{"formula": "magnesium at a coherent Σ3 (111)[1-10] twin boundary in face-centered cubic copper", "case": "substituting for Cu, 3.01 solute atoms per nm²", "xc": "r²SCAN", "remark": "the solute's site lies off the boundary plane", "shortest Mg-Cu distance [Å]": 2.53, "Bader charge of the Mg solute [e]": 1.58, "expansion normal to the boundary, relative to the clean one [Å]": 0.09}